[DFT (r2SCAN)] tetragonal RbCd2As2H (space group I4mm): energy above the lowest-energy combination of other phases = 36 meV atom⁻¹